1. reactant complex of the gas-phase oxidative addition Rh(EtCp)(CO) + HCl → RhH(EtCp)Cl(CO), 2S+1 = 1: PW6B95-D3(BJ)//ωB97X-D3(BJ) (remark: not checked against measurements) enthalpy at 298 K relative to the separated reactants -58.3 kJ/mol
2. dried amorphous SiO2, with strained, exposed Si and 1.4 free OH per nm², SnCl4 adsorbed, 1.45 nm² cell, gas at 10 Pa: transition-state theory on rev-vdW-DF2//r²SCAN+rVV10 (remark: not checked against measurements; one patch of a glass that a learned potential made; the slab has a lower form) log10 of the equilibrium fractional coverage by the intact molecule, ignoring reactions (250 °C) -7.2
3. gas-phase AlCl(NCO) fragmenting into Al(NCO) and atomic chlorine: r²SCAN-D4//ωB97X-D3(BJ) (remark: not checked against measurements) bond dissociation energy at 0 K 3.40 eV
4. an O vacancy in amorphous InGaZnO4 (cooled at 3 K/ps), Fermi level at the conduction band minimum, against ½O2: HSE06 (relaxed in HSE06) (remark: a learned potential made the glass; not checked against measurements) standard deviation over samples of the formation energy at the most stable site (charge +2) 0.26 eV, standard deviation over samples of the formation energy at the most stable site (charge 0) 0.15 eV
5. reaction IrCp(CO)2* + O* → IrCp(CO)* + CO2* on Ir(111): harmonic transition-state theory on rev-vdW-DF2 (remark: this method missed its lab check on barriers; only an estimate, as no saddle converged) log10 of the forward rate constant in s⁻¹ (200 °C, per site at unit coverages) 4.7, log10 of the forward rate constant in s⁻¹ (300 °C, per site at unit coverages) 6.3, log10 of the forward rate constant in s⁻¹ (400 °C, per site at unit coverages) 7.4
6. zinc-blende SiGe [F-43m], Hg on Si's site, an ordered alloy, net spin 2 μB at charge 0 and 1 μB at charge -1: DD-r²SCAN (remark: the spin is unsure; such values missed their lab check) relaxation energy (charge 0, from the geometry of charge -1) 0.07 eV, Huang Rhys factor (charge 0, from the geometry of charge -1) 6.0, effective phonon energy (charge 0, along the 0/-1 configuration coordinate) 12 meV, relaxation energy (charge -1, from the geometry of charge 0) 0.10 eV, Huang Rhys factor (charge -1, from the geometry of charge 0) 6.7, effective phonon energy (charge -1, along the 0/-1 configuration coordinate) 15 meV
7. fluorine-passivated β-Ga2O3(010) with 11.6 fluorine atoms per nm², reaction GaBr* + 2 F* → Ga vacancy + GaF2Br(g) at a top Ga atom (originally bonded to 3 F and 2 O), 1.37 nm² supercell: ωB97M-V//r²SCAN+rVV10 (remark: not checked against measurements; the surface is metastable, as it has a lower form) desorption energy of the etch product 4.91 eV
8. cleavage of adsorbed Ti(CH3)Cl into adsorbed Ti(CH3) and one Cl adatom on the Si-terminated (021) face of TiSi2 in the C49 structure (lattice constants ordered a < c < b): rev-vdW-DF2 (remark: this method missed its lab check) activation barrier from the adsorbed reactant 0.86 eV
9. Ca/Hf co-substituted wurtzite Al0.67Sc0.33N with cation-site fractions of 8.33% Ca and 8.33% Hf, 0 GPa, Al24Sc16Hf4Ca4N48 quasirandom supercell, single configuration, one polar domain: r2SCAN (remark: not checked against measurements; functionals disagree widely) piezoelectric constant e33 3.02 C/m²
10. loss of CO from Fe(CO)(NO) to give Fe(NO) in the gas phase: CCSD(T)//ωB97X-D3(BJ) (remark: not checked against measurements; some of this molecule's thresholds have a large triples correction; a ground state's spin is unsure) bond dissociation energy at 0 K 1.55 eV
11. the reaction RuH* + H* → Ru* + H2* on Ru(0001): r²SCAN+rVV10//rev-vdW-DF2 (remark: the same calculation in rev-vdW-DF2 missed its lab check) activation barrier from the separately adsorbed reactants 0.65 eV
12. a free-standing (010) film of 6 cation layers cut from non-polar orthorhombic (Pbcn) Hf0.5Zr0.5O2, indexed on a 4.9 × 5.7 × 5.2 Å cell, Hf and Zr in alternate planes, with 2 H2O taken up on each face per 26 Å² cell: r²SCAN+rVV10 (remark: not checked against measurements; it may have no barrier to the lower form; sensitive to the arrangement of H; only metastable) mean bond length of O bound to 2 cations (at the face with the lower vacuum level) 2.00 Å, mean Bader charge of O bound to 2 cations (at the face with the lower vacuum level) -1.29 e, mean bond length of O bound to 3 cations (at the face with the lower vacuum level) 2.11 Å, mean Bader charge of O bound to 3 cations (at the face with the lower vacuum level) -1.34 e, mean bond length of OH bound to 1 cation (at the face with the lower vacuum level) 2.10 Å, mean Bader charge of OH bound to 1 cation (at the face with the lower vacuum level) -0.70 e
13. yttrium aluminum garnet (YAG), Zr-for-Al substitution (Zr_Al), substitutional site 16a, coordination number 6 with O ligands, mean bond length at the site 1.92 Å: r2SCAN Bader charge of the Zr atom (defect charge +1) 2.69 e
14. bilayer of MoSSe (S-Mo-Se from the bottom) on MoSe2 sliding from AbA BcB to AbA CaC stacking, atomic planes listed from the bottom, A/B/C for anions, layers strained to share one in-plane unit cell: r²SCAN+rVV10 (remark: not checked against measurements) lattice constant 3.267 Å, biaxial strain of the MoSe2 layer -1.06 %, biaxial strain of the MoSSe (S-Mo-Se from the bottom) layer 0.98 %, magnitude of the electrostatic potential step across a lone MoSSe layer on this lattice 0.733 V, change in the electrostatic potential step (vacuum above minus below) 116.3 mV, switchable 2D polarization (half the magnitude of the change in the vertical dipole per area) 0.515 pC/m
15. slab of Pca2_1 ZrO2(001) in contact on both sides with the Si face of short-circuited NiSi2(001) electrodes, 8 cation planes in the film, lattice mismatch taken up by straining the CaF2-type NiSi2, sharp-interface monodomain model, polarization relative to the cubic fluorite parent: PBEsol with a finer k-mesh on r²SCAN+rVV10 geometries (remark: the same calculation in r2SCAN+rVV10 missed its lab check; the electrode is strained by up to 5.8%; an electrode reconstructed; includes any change in the interface's bonding) change in the electron barrier on polarization switching (pointing away from the electrode minus toward it) 0.10 eV
16. step from Pt(CH2CHCH2)* + H* to Pt* + CH3CHCH2* on the PtSi(011) slab terminated by silicon (axes chosen so that c > a > b): harmonic transition-state theory on RPBE//rev-vdW-DF2 (remark: the saddle is mainly another motion than the bond's breaking) log10 of the forward rate constant in s⁻¹ (200 °C, per site at unit coverages) -3.7, log10 of the forward rate constant in s⁻¹ (300 °C, per site at unit coverages) -0.8, log10 of the forward rate constant in s⁻¹ (400 °C, per site at unit coverages) 1.3, log10 of the backward rate constant in s⁻¹ (300 °C, per site at unit coverages) 2.6
17. H at an interstitial site in a-In2O3, mean over 5 sites with 2 In around the hydroxyl's O: HSE06 (remark: a learned potential made the glass; not checked against measurements) lowest single-hop barrier (charge +1, the proton moves to another O) 0.53 eV
18. amorphous In-Ga-Zn oxide (In:Ga:Zn = 3:1:2), O atom (bonded to 3 In and 1 Zn at 1.96 to 2.47 Å), defect-free, quenched sample 7: r2SCAN (remark: such values missed their lab check; a learned potential made the glass) quadrupole coupling C_Q of ¹⁷O 3.44 MHz, field-gradient asymmetry η 0.60
19. an isolated pair of neutral Cl and Ga atoms, lowest electronic state found, relative to the separate atoms: scalar-relativistic LDA (remark: not checked against measurements) interaction energy (1.1 Å apart) 48.26 eV, interaction energy (1.2 Å apart) 29.86 eV, interaction energy (1.3 Å apart) 17.37 eV, interaction energy (1.4 Å apart) 8.984 eV, interaction energy (1.5 Å apart) 3.434 eV, interaction energy (1.6 Å apart) -0.182 eV
20. pair of neutral B and Y atoms in vacuum, lowest-energy state found, classical scattering from the repulsive branch, as a function of c.m. collision energy: scalar-relativistic MP2 (remark: not checked against measurements) momentum-transfer cross section (at 100 eV) 2.42 Å², momentum-transfer cross section (at 300 eV) 1.35 Å², momentum-transfer cross section (at 1000 eV) 0.597 Å², momentum-transfer cross section (at 3000 eV) 0.247 Å²
21. dissociative electron capture by gaseous SnCl3I to give SnCl3 + I⁻: r²SCAN-D4//ωB97X-D3(BJ) (remark: not checked against measurements) thermochemical threshold energy at 0 K -0.67 eV
22. one Au atom on free-standing monolayer 1H-MoS2 with two S vacancies, one in each face and as close as they can be, at 2% biaxial tension: rev-vdW-DF2 on r²SCAN+rVV10 geometries (remark: not checked against measurements; the top is a crossing of two electronic states; leaving the opening costs more) barrier to pass through the sheet from where it lands 2.20 eV
23. Cu atom dissolved interstitially in amorphous Ge2As3Se5, q = +1, cell-to-cell mean: r2SCAN (remark: a learned potential made the glass; the guest binds to a flaw of the glass in some cells) Bader charge of Cu (at the start of migration) 0.40 e, net spin moment (at the start of migration) 0 μB, distance from Cu to its nearest atom (at the start of migration) 2.35 Å, strain energy of the glass (at the start of migration) 0.26 eV
24. B4 zinc oxide, Sc-for-Zn substitution (Sc_Zn), charge state +1, free-carrier scattering neglected, defect concentration 1 × 10²⁰ cm⁻³, directionally averaged: HSE06 (partly with r²SCAN force constants) + T-matrix and Boltzmann transport (remark: the same calculation in r2SCAN missed its lab check on dopants that give free carriers) lattice thermal conductivity at 300 K (with only the defect's mass change) 52.6 W/(m K)
25. amorphous In-Ga-Zn oxide (In:Ga:Zn = 1:1:4), In atom (with a share of the trapped electrons; neighbours O at 2.14 and 2.20 Å; nearest metal Zn at 2.62 Å; 3.81 Å from the defect) at an O vacancy holding one H (charge -1; as H on metal; the missing O was bonded to 1 Ga and 2 Zn; nearest metals Ga at 1.9 Å, Zn at 2.0 Å, Zn at 2.5 Å, Zn at 3.5 Å and Zn at 3.6 Å): r2SCAN (remark: such values missed their lab check, which had only other elements; a learned potential made the glass; metals trap two of the electrons, and in HSE06 such forms are almost never as stable as charge +1; includes a lasting rearrangement of the glass) quadrupole coupling C_Q of ¹¹⁵In 470 MHz, field-gradient asymmetry η 0.72
26. wurtzite AlN [P63mc], As on Al's site, charge +1, spin 1/2, about Cs symmetry, nucleus: As with 4 N at 1.92 to 2.04 Å, part of the defect, 2.04 Å from the atom with the most spin: r²SCAN on HSE06 geometries (remark: this charge is never the stable one; the sign means little, as η is near 1) quadrupole coupling eQVzz/h of ⁷⁵As -12.4 MHz
27. formation of the NH3⁺/ZnCl2⁻ ion pair in electron collisions with free ZnCl2(NH3) molecules: r²SCAN-D4//ωB97X-D3(BJ) (remark: not checked against measurements) thermochemical threshold energy at 0 K 9.62 eV
28. a-Si3N4 slab terminated by NH2 (4.3 nm⁻²) and NH (4.3 nm⁻²), reaction N-H* + AlMe3 → N-AlMe2* + CH4 (AlMe3 = trimethylaluminium), in-plane cell area 1.16 nm², pressure of the gas 10 Pa: transition-state theory on r²SCAN+rVV10 (remark: this method missed its lab check on sticking probabilities; its edge-sharing tetrahedra may be unusually reactive; one patch of a glass that a learned potential made; the slab has a lower form) Arrhenius activation energy of the reaction from the adsorbed state (250 °C) 0.89 eV, log10 of the prefactor of the reaction from the adsorbed state in s⁻¹ (250 °C) 12.5, log10 of the rate constant of the reaction from the adsorbed state in s⁻¹ (250 °C) 3.9, log10 of the reverse rate constant in s⁻¹ (250 °C) 2.2, log10 of the reaction probability per collision (250 °C) -0.4
29. indium gallium oxide (amorphous, 3 In per 1 Ga), O atom (bonded to 2 In and 1 Ga; 3.28 Å from the defect) at interstitial H (charge -1; as a hydroxyl; nearest metals In at 2.6 Å, Ga at 2.6 Å, In at 2.8 Å, In at 2.8 Å and In at 3.1 Å): r2SCAN (remark: not checked against measurements; a learned potential made the glass; it may ionize in a larger cell; metals trap two of the electrons, and in HSE06 such forms are almost never as stable as charge +1; includes a lasting rearrangement of the glass; without the cell's charged background, about 0.2 eV higher per unit of positive charge; with the core hole its sign may differ) initial-state O 1s binding-energy shift (relative to its element's mean in the defect-free film) -0.47 eV, initial-state O 1s binding-energy shift (relative to the same atom without the defect) -0.23 eV
30. gaseous ZnMe(OCH2CF3), name: methyl(2,2,2-trifluoroethoxo)zinc: binary-encounter-Bethe (BEB) theory on Hartree-Fock orbitals with an ωB97M-V threshold (remark: not checked against measurements) total electron-impact ionization cross section at 100 eV 13.1 Å², total electron-impact ionization cross section at 200 eV 11.7 Å², total electron-impact ionization cross section at 500 eV 7.69 Å², total electron-impact ionization cross section at 1000 eV 4.92 Å²
31. gaseous W(N2), name: (dinitrogen)tungsten: binary-encounter-Bethe (BEB) theory on Hartree-Fock orbitals with an ωB97M-V threshold (remark: not checked against measurements; its ionization threshold is unsure; Hartree-Fock's electronic state may differ from DFT's; a ground state's spin is unsure) electron-impact ionization rate coefficient (Maxwellian electrons, kT = 2 eV) 1.1e-15 m³/s, electron-impact ionization rate coefficient (Maxwellian electrons, kT = 3 eV) 5.5e-15 m³/s, electron-impact ionization rate coefficient (Maxwellian electrons, kT = 5 eV) 2.3e-14 m³/s, electron-impact ionization rate coefficient (Maxwellian electrons, kT = 10 eV) 8.3e-14 m³/s
32. aqueous conversion of [Cu(C3H3O4)(H2O)2] (distorted T-shaped, singlet, ligand bound by 1 carboxyl O, protonated at carboxyl O) to [Cu(C3H3O4)(H2O)3] (tetrahedral, singlet, ligand bound by 1 carboxyl O, protonated at carboxyl O), balanced by liquid water; ligand, in any protonation state: malonate: ωB97M-V/SMD//B3LYP-D4 with no outer waters (remark: not checked against measurements) standard Gibbs energy change at 25 °C 11.5 kJ/mol